Task: estimate the DFT (PBEsol) result for the copper indium aluminum oxide Cu2InAlO4 [P2/m, monoclinic].
Answer: formation energy -1.61 eV/atom

Q: What does WC give for Ge2SSe3 [C2] (remark: doubtful: it includes the strain energy of another functional's geometry)?
A: The formation energy is -0.23 eV/atom.